Simulation summary

Crystal  Symmetry  Case  Functional  Mean Ni–neighbor distance (8 nearest neighbors) [Å]
orthorhombic Al4Co6FeNi  Pmmm, #47  superlattice period 2 + 2  DFT (PBEsol)  2.402